DFT results

Compound & System & Method & Remark & Result \\
\hline
underdense amorphous InGaZnO$_4$ of density 5.24 g/cm³ & O vacancy holding one H (charge 0; as H on metal; the missing O was bonded to 2 Ga and 2 Zn; nearest metals Ga at 1.7 Å, Zn at 2.5 Å, Ga at 2.9 Å, In at 3.3 Å and Zn at 3.5 Å) & DFT-HSE06 & not checked against measurements; a learned potential made the glass & energy relative to the average of the two neighboring charge states (positive if this form is never stable) 0.45 eV \\
Si(001)-2x1 with a chemisorbed H layer & band of the symmetric B-H stretch of BH2 bonded to Ge and Si (one mode per cell) at the reacting site after the step BH3(g) + H* → BH2* + H2(g) (at a surface Ge atom next to Si), 2.4 nm² cell & r2SCAN+rVV10 & not checked against measurements; this method's intensities are noisy on Si and Ge, and weak ones by twofold or more; the product may have lower forms & infrared intensity I$_⊥$ (per cell, field perpendicular to the surface plane) 4.3 km/mol \\